Computed values

r²SCAN+rVV10 predicts that wurtzite AlN with Hf on 6.25% of the cation sites and compensating vacancies on 2.08% of the cation sites ((0001) film at -2% biaxial strain, one quasi-random Al44Hf3N48 cell) (remark: not checked against measurements) has a cell length a of 3.076 Å and a c-axis length of 5.058 Å. HSE06 on r²SCAN geometries predicts that an O atom (bonded to 2 In and 1 Zn; 3.91 Å from the defect) at an O vacancy (charge 0; the missing O was bonded to 1 In, 1 Ga and 1 Zn; nearest metals Zn at 1.7 Å, In at 1.8 Å, Ga at 2.4 Å, Zn at 2.9 Å and In at 3.2 Å) in a-In–Ga–Zn–O with cation ratio In:Ga:Zn = 2:1:2 (remark: such values missed their lab check; a learned potential made the glass) has a ¹⁷O quadrupolar coupling constant C_Q of 2.34 MHz. PBE0-D3(BJ) on r²SCAN+rVV10 geometries predicts that the reaction B-N + HF → B-F + H-N of one molecule with one B-N bond in amorphous sp² network of BN (at one 1.44 Å bond picked as typical, with the attacked B bonded to 3 N, and the leaving N to 3 B at angles of 104° and 120° to the bond) (remark: the glass is a bond-switching model) has a computed band gap at Γ of the host cell before the molecule is added of 4.25 eV. r²SCAN+rVV10 predicts that MgCp2 adsorbed on fluorinated monoclinic HfO2(001), with 7.6 bridging F per nm² (coverage 0.95 per nm², intact) (remark: partly dissociated, with a bond stretched by over 18%; one of several forms of this termination; the surface is metastable, as it has a lower form) has a min. d(C–Hf), adsorbate C to surface Hf of 2.49 Å, a min. d(Mg–O), adsorbate Mg to surface O of 1.98 Å, a largest change in Mg-C bond length on adsorption of 0.859 Å and a largest Δd(C-C) on adsorption of -0.032 Å. r²SCAN ΔSCF on HSE06 geometries gives a Si atom (bonded to 1 O at 1.61 Å, 2 C at 1.86 to 1.88 Å and 1 Si at 2.17 Å; bonded to the added Si; 0.6 Å into the 4H-SiC from the interface at the Si face (0001) of 4H-SiC) at Si on C's site (charge 0; 1.1 Å into the 4H-SiC from the interface at the Si face (0001) of 4H-SiC) in a stack of SiO2 on the polar faces of 4H-SiC (remark: atoms' shifts narrowly missed their lab check; one small model of the interface; the frozen core made Si's shifts 12% too large in test molecules) a Si 2p core-level shift relative to the same atom in the defect-free structure of -0.75 eV. PBEsol ΔSCF on r²SCAN+rVV10 geometries predicts that a surface Ru atom (bonded to 6 Al and 4 Ru, and to S of the adsorbate; 0.2 Å above the adsorbate-free surface's top heavy atom; one of 2 alike) beside reacted SF4 (split into FS (on Ru), F (on Al) and 2 × F (on Al and Ru)) on pristine RuAl(110) (coverage 1.00 per nm²) (remark: its lab check passed, but had no case like this; other products may be lower) has a Ru 3d5/2 binding energy shift relative to the substrate peak of 0.39 eV. r2SCAN meta-GGA predicts that nitrogen at an interstitial site complexed with nitrogen at an interstitial site in diamond cubic elemental silicon in Fd$\bar{3}$m, no. 227 (charge 0, C2h symmetry, local vibrational mode: the highest of 8, shared by the defect's N and N) has a ¹⁴N → ¹⁵N isotope shift of the harmonic frequency with both defect N atoms substituted of -32.5 cm^-1. r²SCAN with semicore states predicts that an O atom (bonded to 2 In and 1 Ga at 1.83 to 2.17 Å) in a-In–Ga–Zn–O with cation ratio In:Ga:Zn = 3:1:1 (defect-free, quenched sample 4) (remark: such values missed their lab check; a learned potential made the glass) has a ¹⁷O quadrupolar coupling constant C_Q of 3.58 MHz. ωB97M-V//ωB97X-D3(BJ) gives the gas-phase ion-pair formation e⁻ + SnCl4(OMe2) → SnCl4⁻ + Me2O⁺ + e⁻ (remark: not checked against measurements) a reaction threshold energy from thermochemistry at 0 K of 7.70 eV. transition-state theory on optB88-vdW//r²SCAN+rVV10 gives the reaction [C2H5O]* + Hf(NEtMe)4 → NEtMe* + [C2H5O]Hf(NEtMe)3 (Hf(NEtMe)4 = tetrakis(ethylmethylamido)hafnium) at a full inhibitor layer of ethanol (bound by EtOH → C2H5O* + ½ H2; 6.7 per nm²), less one molecule per cell, on clean W(110) (1.48 nm² cell, gas at 10 Pa) (remark: not checked against measurements; an inhibitor lifts off the surface, over an unknown barrier; from a constrained structure, not a true saddle; the reference layer relaxed to a lower form; with estimated vibrations) a log10 of the forward rate constant from the adsorbed state (s⁻¹) at 250 °C of -22.1. transition-state theory on r²SCAN+rVV10 predicts that the reaction O-H* + Ta(NtBu)(NMe2)3 → O-Ta(NHtBu)(NMe2)3* (Ta(NtBu)(NMe2)3 = (tert-butylimido)tris(dimethylamido)tantalum) on amorphous SiO$_2$ surface with an OH density of 4.1 nm⁻² (1.45 nm² cell, gas at 10 Pa) (remark: this method missed its lab check on sticking probabilities; no saddle was found; one patch of a glass that a learned potential made; the product can fall back, so it assumes a further step that takes 1 s; the reference surface relaxed to a lower form; the slab has a lower form) has a log10 of the site-normalised net rate (s⁻¹) at 150 °C, parallel reactions not considered of 4.1, a log10 of the site-normalised net rate (s⁻¹) at 250 °C, parallel reactions not considered of 4.1, a log10 of the site-normalised net rate (s⁻¹) at 350 °C, parallel reactions not considered of 1.9 and a log10 of the site-normalised net rate (s⁻¹) at 450 °C, parallel reactions not considered of -0.7. DFT (PBEsol) predicts that W_5/ZnO(10$\bar{1}$0) (wurtzite, bare surface) (lowest form found, unreacted with the surface) (remark: the same calculation in r2SCAN+rVV10 missed its lab check; a larger cell may hold a lower, longer shape; rests on an intact structure that is metastable against reacting with the surface) has an average adatom–adatom binding energy per atom of the cluster, isolated-adatom reference (positive = attractive) of 3.50 eV, a ΔE for detaching one adatom to infinite separation on the surface of 4.54 eV, an E/atom above the bulk metal of 2.78 eV, an E$_b$/n relative to isolated gas-phase atoms (positive = bound) of 6.36 eV and a fragmentation energy into adsorbed clusters of 3 and 2 atoms of 4.51 eV.